* tetragonal Zr3RuCd2 (#123): r2SCAN+D3(BJ) heat of formation -0.30 eV atom⁻¹
* tetragonal RbBaAs (#129): DFT (PBEsol) heat of formation -0.74 eV atom⁻¹